Computed values

With r2SCAN+U, we obtain for Li2CrCl4 [C2/m] a vibrational free energy (50 K) of 33 meV/atom, a vibrational free energy (100 K) of 30 meV/atom, a vibrational free energy (200 K) of 12 meV/atom, a vibrational free energy (298 K) of -17 meV/atom, a vibrational free energy (600 K) of -146 meV/atom and a vibrational free energy (1000 K) of -378 meV/atom.
Calculations on calcite (calcium carbonate) with r²SCAN yield a vibrational free energy (50 K) of 101 meV/atom, a vibrational free energy (100 K) of 99 meV/atom, a vibrational free energy (200 K) of 90 meV/atom, a vibrational free energy (298 K) of 74 meV/atom, a vibrational free energy (600 K) of -4 meV/atom and a vibrational free energy (1000 K) of -157 meV/atom.
Calculations on FeGe(BO3)2 [P-1] with r2SCAN+U yield a vibrational free energy (50 K) of 104 meV/atom, a vibrational free energy (100 K) of 103 meV/atom, a vibrational free energy (200 K) of 99 meV/atom, a vibrational free energy (298 K) of 88 meV/atom, a vibrational free energy (600 K) of 28 meV/atom and a vibrational free energy (1000 K) of -102 meV/atom.
With r2SCAN+U, we obtain for Ba2SrFe2O6 [I4/mmm] a vibrational free energy (50 K) of 51 meV/atom, a vibrational free energy (100 K) of 49 meV/atom, a vibrational free energy (200 K) of 37 meV/atom, a vibrational free energy (298 K) of 16 meV/atom, a vibrational free energy (600 K) of -86 meV/atom and a vibrational free energy (1000 K) of -280 meV/atom.
Calculations on SrTi4(PO4)6 [R-3] with r²SCAN yield a vibrational free energy (50 K) of 93 meV/atom, a vibrational free energy (100 K) of 91 meV/atom, a vibrational free energy (200 K) of 84 meV/atom, a vibrational free energy (298 K) of 71 meV/atom, a vibrational free energy (600 K) of -1 meV/atom and a vibrational free energy (1000 K) of -148 meV/atom.
With r2SCAN+U, we obtain for BaFeF4 [Cmc21] a vibrational free energy (50 K) of 40 meV/atom, a vibrational free energy (100 K) of 36 meV/atom, a vibrational free energy (200 K) of 20 meV/atom, a vibrational free energy (298 K) of -6 meV/atom, a vibrational free energy (600 K) of -128 meV/atom and a vibrational free energy (1000 K) of -347 meV/atom.
Calculations on Ba2Cd(BO3)2 [C2/m] with r²SCAN yield a vibrational free energy (50 K) of 80 meV/atom, a vibrational free energy (100 K) of 77 meV/atom, a vibrational free energy (200 K) of 65 meV/atom, a vibrational free energy (298 K) of 46 meV/atom, a vibrational free energy (600 K) of -47 meV/atom and a vibrational free energy (1000 K) of -223 meV/atom.
With r²SCAN, we obtain for Mg2PtSi [P63/mmc] a vibrational free energy (50 K) of 40 meV/atom, a vibrational free energy (100 K) of 37 meV/atom, a vibrational free energy (200 K) of 22 meV/atom, a vibrational free energy (298 K) of -3 meV/atom, a vibrational free energy (600 K) of -121 meV/atom and a vibrational free energy (1000 K) of -335 meV/atom.